formula & system & functional & remark & result \\
\hline
Si(111) with one H bonded to every outermost Si atom & etch step (*Si)SiHF2 → *SiF + SiHF(g) (SiHF leaving), 1.15 nm² surface cell & r2SCAN+rVV10 & the saddle covers only part of the step; the saddle may be that of another motion & zero-point correction to the activation barrier -0.07 eV \\
amorphous SiO2 with 4.1 OH/nm² & reaction O-H* + SiMe3(OMe) → O-SiMe2(OMe)* + CH4 (first ligand exchange), 1.45 nm² surface cell & r2SCAN+rVV10 & one patch of a glass that a learned potential made; the reference surface relaxed to a lower form & zero-point correction to the activation barrier (from the adsorbed state) -0.07 eV; zero-point correction to the transition-state energy (relative to the separated reactants) -0.05 eV; zero-point correction to the adsorption energy before reaction 0.02 eV; zero-point correction to the reaction energy (from the separated reactants to the separated products) -0.02 eV \\
hydrogen-passivated (2×1) reconstruction of the silicon (001) surface, outside the reaction site & reaction Ge2H6(g) → Ge2H5* + H* (dissociative adsorption) at the two atoms of one dimer (bare Ge and bare Ge), 2.36 nm² surface cell & r2SCAN+rVV10 & - & zero-point correction to the activation barrier (from the adsorbed state) -0.04 eV; zero-point correction to the transition-state energy (relative to the separated reactants) -0.02 eV; zero-point correction to the adsorption energy before reaction 0.01 eV; zero-point correction to the reaction energy (from the separated reactants to the product) 0.04 eV \\
Ru(0001) with a terrace O coverage of 8.9 nm⁻² & etch step *RuO3 + *O → RuO4(g) (the Ru is an adatom, and takes O from the terrace), 1.01 nm² surface cell & r2SCAN+rVV10 & - & zero-point correction to the activation barrier -0.03 eV; zero-point correction to the reaction energy (to the separated products) 0.01 eV \\